Computed values

Ge<sub>3</sub>Se<sub>4</sub> (I-42m)
functional: r2SCAN+rVV10
theoretical density: 5.82 g/cc
energy relative to competing phases: 187 meV atom⁻¹
cohesive energy: 3.36 eV/atom
DOS at E<sub>F</sub>: 0.40 per eV per atom

nickelskutterudite (NiAs<sub>3</sub>) (Im-3)
functional: r²SCAN
theoretical density: 6.50 g/cc
energy relative to competing phases: 18 meV atom⁻¹
cohesive energy: 3.51 eV/atom
DOS at E<sub>F</sub>: 0.59 per eV per atom
experiment: density = 6.43 g/cm³ (skutterudite)

SrZn(CO<sub>3</sub>)<sub>2</sub> (R-3)
functional: r²SCAN
theoretical density: 3.92 g/cc
energy relative to competing phases: 23 meV atom⁻¹
cohesive energy: 5.52 eV/atom

LiMgPO<sub>4</sub> (Cmcm)
functional: r²SCAN
theoretical density: 3.10 g/cc
cohesive energy: 5.34 eV/atom

RbNaZn3O4 (Cm)
functional: r²SCAN
theoretical density: 4.97 g/cc
energy relative to competing phases: 8 meV atom⁻¹
cohesive energy: 3.53 eV/atom

YMnSi (Pnma)
functional: r²SCAN
theoretical density: 4.95 g/cc
energy relative to competing phases: 16 meV atom⁻¹
cohesive energy: 4.67 eV/atom
DOS at E<sub>F</sub>: 0.80 per eV per atom

MnPd<sub>5</sub>Zn<sub>2</sub> (I4/mmm)
functional: r²SCAN
theoretical density: 10.33 g/cc
energy relative to competing phases: 1 meV atom⁻¹
cohesive energy: 3.84 eV/atom
DOS at E<sub>F</sub>: 0.20 per eV per atom

Sc2Rh3Au3 (Pmmm)
functional: r²SCAN
theoretical density: 12.72 g/cc
energy relative to competing phases: 0 meV atom⁻¹
DOS at E<sub>F</sub>: 0.79 per eV per atom